1. Ba3HfTiSnO9 (space group P3m1): HSE06 (remark: doubtful: it includes the strain energy of another functional's geometry) alloy formation enthalpy from the P-3m1 parent compounds Ba3HfSn2O9 and Ba3HfTi2O9 -1.151 meV/atom